Computed values

formula	symmetry	case	theory	remark	result
β-Ga2O3	C2/m	Be on Ga's site next to S on O's site, charge +1, on the Ga site with 4 O at 1.84 to 1.87 Å and the O site with 3 Ga at 1.84 to 1.94 Å	r²SCAN	-	Bader charge of O (one atom 3.1 Å from the defect's centre) -1.29 e; Bader charge of Ga (one atom 3.1 Å from the defect's centre) 1.92 e; Bader charge of Ga (one atom 3.2 Å from the defect's centre) 1.93 e; Bader charge of O (one atom 3.3 Å from the defect's centre) -1.30 e; Bader charge of O (mean over 3 atoms 3.9 Å from the defect's centre) -1.30 e; Bader charge of Ga (one atom 3.9 Å from the defect's centre) 1.91 e
OH-terminated α-cristobalite SiO₂(101) bearing 4.9 single Si–OH groups per square nanometer	-	surface O atom (bonded to H and Si, and to Hf of the adsorbate; level with the adsorbate-free surface's top heavy atom) beside the adsorbed product of the step O-Hf(OEt)3* → O-HfH(OEt)2* + MeCH=O (earlier: Hf(OEt)4 monomer binds at O-H and loses OEt as EtOH), 0.61 nm⁻² coverage	r2SCAN on r2SCAN+rVV10 geometries	the product may have lower forms	Bader charge of O (ground state) -1.48 e; Bader charge of O (with the core hole, counting its charge) -0.90 e
hexagonal La₂O₃(0001) hydroxylated to 10.0 OH groups/nm²	-	surface O atom (bonded to H and 3 La, and to Hf of the adsorbate; donating an H bond to N; 0.2 Å below the adsorbate-free surface's top heavy atom) beside the adsorbed product of the step O-Hf(NEtMe)3* + H2O → O-Hf(NEtMe)2(OH)* + HNEtMe (earlier: Hf(NEtMe)4 binds at O-H and loses NEtMe as HNEtMe), 0.83 nm⁻² coverage	r2SCAN on r2SCAN+rVV10 geometries	one of several forms of this termination; the surface is metastable, as it has a lower form; the product may have lower forms	Bader charge of O (ground state) -1.39 e
Al₂O₃(1-102) (α phase, clean surface)	-	O atom (bonded to H and C, and to Al of the surface) of intact adsorbed acetic acid, 0.82 nm⁻² coverage	r2SCAN on r2SCAN+rVV10 geometries	at best metastable, as a reacted form is lower	Bader charge of O (ground state) -1.23 e; Bader charge of O (with the core hole, counting its charge) -0.94 e; adsorbate's gain of Bader electrons with the core hole (which overstates the charge transfer) 0.23
m-HfO₂	-	niobium-zirconium pair (Nb_Hf–Zr_Hf), in the q = +1 charge state	r²SCAN	-	Bader charge of O (one atom 1.2 Å from the defect's centre) -1.22 e; Bader charge of O (one atom 1.4 Å from the defect's centre) -1.32 e; Bader charge of O (one atom 2.5 Å from the defect's centre) -1.29 e; Bader charge of O (one atom 2.6 Å from the defect's centre) -1.31 e; Bader charge of O (mean over 2 atoms 2.8 Å from the defect's centre) -1.33 e; Bader charge of O (one atom 3.0 Å from the defect's centre, the lower in value of 2 sorts there) -1.29 e
monoclinic ZrO₂	-	germanium-strontium pair (Ge_Zr–Sr_Zr), in the q = -2 charge state	r²SCAN	-	Bader charge of O (one atom 4.4 Å from the defect's centre) -1.36 e
ordered Hf₀.₅Zr₀.₅O₂	No. 7	strontium-strontium pair (Sr_Hf–Sr_Hf), polar orthorhombic phase, Hf and Zr in alternate (001) planes, charge -2, atom: O with 1 O at 1.50 Å, 1 Zr at 2.11 Å, 2 Sr at 2.34 to 2.47 Å and 1 Hf at 2.81 Å, 2.3 Å from the defect	r²SCAN	-	Bader charge of O (ground state) -0.72 e; change in the Bader charge of O (from the perfect crystal) 0.60 e
Si(100)-(2×1), with one OH and one H on each dimer, and every OH on the same side of the row	-	surface O atom (bonded to Si, and to Si of the adsorbate; level with the adsorbate-free surface's top heavy atom; one of 2 alike) beside the adsorbed product of the step O-H* + O-Si(SiCl3)Cl2* → (O)2Si(SiCl3)Cl* + HCl (earlier: Si2Cl6 binds at O-H and loses Cl as HCl; SiCl3 = trichlorosilyl), coverage 0.85 per nm²	r2SCAN on r2SCAN+rVV10 geometries	the surface is metastable, as it has a lower form; the product may have lower forms	Bader charge of O (ground state) -1.63 e; Bader charge of O (with the core hole, counting its charge) -0.95 e
zircon-type HfSiO₄	-	silicon-silicon pair (Si_Hf–Si_Hf), in the q = -2 charge state	r²SCAN	-	Bader charge of O (one atom 2.8 Å from the defect's centre) -1.60 e; Bader charge of O (one atom 3.0 Å from the defect's centre) -1.45 e; Bader charge of O (one atom 3.1 Å from the defect's centre) -1.50 e; Bader charge of O (one atom 3.2 Å from the defect's centre) -1.60 e; Bader charge of O (one atom 3.3 Å from the defect's centre) -1.49 e; Bader charge of O (one atom 3.6 Å from the defect's centre, the lower in value of 2 sorts there) -1.61 e
Ru(0001), with a full layer of H in fcc hollows	-	O atom (in a molecule with no bond to the surface; bonded to C) of intact adsorbed benzaldehyde, coverage 0.99 per nm²	r2SCAN on r2SCAN+rVV10 geometries	-	Bader charge of O (ground state) -1.15 e
bare (0001) β-Si₃N₄	-	O atom (bonded to H and O, and to Si of the surface) of intact adsorbed H2O2, 0.67 nm⁻² coverage	r2SCAN on r2SCAN+rVV10 geometries	the surface is metastable, as it has a lower form; at best metastable, as a reacted form is lower; less sure, as electrons probably drifted into a level that the hole pulls down	Bader charge of O (with the core hole, counting its charge) -0.63 e; adsorbate's gain of Bader electrons with the core hole (which overstates the charge transfer) 0.46
hydroxylated anatase TiO2(001), with 4.7 terminal OH per nm²	-	surface O atom (bonded to Ti, and to Si of the adsorbate; accepting an H bond from O; 0.1 Å above the adsorbate-free surface's top heavy atom) beside the adsorbed product of the step O-H* + SiH(NMe2)3 → O-SiH(NMe2)2* + HNMe2, coverage 0.78 per nm²	r2SCAN on r2SCAN+rVV10 geometries	the real surface's full reconstruction is left out; the product may have lower forms	Bader charge of O (ground state) -1.41 e; Bader charge of O (with the core hole, counting its charge) -0.84 e
(0001)-oriented wurtzite-phase ZnO, surface-hydroxylated to 5.6 bridging OH groups/nm²	-	surface O atom (bonded to Zn, and to C of the adsorbate; accepting an H bond from O; 0.7 Å above the adsorbate-free surface's top heavy atom) beside reacted HCOOH (split into OH (on Zn) and CHO (on O and Zn)), 0.92 nm⁻² coverage	r2SCAN on r2SCAN+rVV10 geometries	the slab has an unscreened polarization field; other products may be lower	Bader charge of O (ground state) -1.25 e; Bader charge of O (with the core hole, counting its charge) -0.73 e
single O atom inserted into amorphous Cu₅₀Ta₅₀	-	in one cell, at the highest saddle of the easiest endless path, with nearby atoms Cu 1.93, Ta 2.01, Ta 2.06, Ta 2.36 Å away	r²SCAN	a learned potential made the glass	Bader charge of O -1.26 e; rough partial volume of O 8.8 Å³; largest displacement of a host atom (one of Ta) 0.52 Å
zircon (ZrSiO₄)	-	fluorine-vacancy pair (F_O–V_O), charge +3, atom: O with 2 Si at 1.69 to 1.72 Å and 2 Zr at 2.38 to 2.53 Å, 1.7 Å from the defect	r²SCAN	-	Bader charge of O (ground state) -1.61 e; change in the Bader charge of O (from the perfect crystal) -0.13 e